Computed values

compound, symmetry, functional, remark, alloy formation enthalpy from the Pnma parent compounds La2S3 and La2Se3 [meV per atom]
orthorhombic ordered La2Se1.5S1.5, No. 26, LDA, doubtful: it includes the strain energy of another functional's geometry, 13.58